rev-vdW-DF2 run on the reaction SiClN(CH3)2* → N(CH3)2* + SiCl* on Si-terminated tetragonal MoSi2(112) (remark: this method missed its lab check) finished: barrier height from the adsorbed reactant to the transition state = 0.16 eV
r2SCAN+rVV10 run on cluster of 3 Rh atoms on Pt(111), adsorption only, no surface reaction (remark: this method missed its lab check; includes a change of the slab's own moment; the program warned about an electronic state; the heaped form may be barely stable, or a saddle; its magnetic state differs between methods) finished: energy of the heaped or upright form less the flat-lying form = 2.16 eV